DFT results

Q: What does scalar-relativistic LDA give for an isolated pair of neutral Al and Rh atoms (lowest electronic state found, classical scattering by the repulsive part of the potential, by centre-of-mass energy) (remark: not checked against measurements)?
A: The σ<sub>MT</sub>(E = 100 eV) is 3.51 Å², the σ<sub>MT</sub>(E = 300 eV) is 2.16 Å², the σ<sub>MT</sub>(E = 1000 eV) is 1.08 Å² and the σ<sub>MT</sub>(E = 3000 eV) is 0.519 Å².

Q: What does r2SCAN + a Boltzmann size-effect model give for orthorhombic Ca<sub>2</sub>MgPt<sub>2</sub> (space group #71) (monocrystalline with (011) top facet, current flow in the plane of that facet and normal to [100], zero surface specularity) (remark: not checked against measurements; its bulk resistivity comes from a calculation that missed its lab check)?
A: The 295 K resistivity of a square nanowire, 5 nm × 5 nm cross-section is 47.4 uOhm cm, the 295 K resistivity of a square nanowire, 10 nm × 10 nm cross-section is 29.3 uOhm cm and the 295 K resistivity of a square nanowire, 20 nm × 20 nm cross-section is 20.0 uOhm cm.

Q: What does HSE06-D3(BJ) on r2SCAN+rVV10 geometries give for a bilayer of WSSe (S-W-Se from the bottom) on WSe2 midway between AbA BcB and AbA CaC stacking (stacking notation starts at the bottom, capitals mark anions, common in-plane lattice imposed on the layers) (remark: not checked against measurements; sensitive to the layer spacing, which this method didn't relax)?
A: The stacking energy relative to AbA BcB is 34.38 meV per unit cell.

Task: estimate the HISS result for a substitutional Mn impurity (Mn<sub>Ge</sub>) in diamond-cubic Ge (space group #227) (spin magnetic moments of 4 and 5 μB in charge states -1 and -2, respectively) (remark: such values missed their lab check).
Answer: reorganization energy in charge state -1, from the optimized geometry of charge state -2 0.07 eV, Huang-Rhys parameter for charge state -1, from the relaxed geometry of charge state -2 5.2, 1D effective phonon energy ħΩ, charge -1, -1/-2 CCD 13 meV, reorganization energy in charge state -2, from the optimized geometry of charge state -1 0.09 eV, Huang-Rhys parameter for charge state -2, from the relaxed geometry of charge state -1 6.1 and 1D effective phonon energy ħΩ, charge -2, -1/-2 CCD 14 meV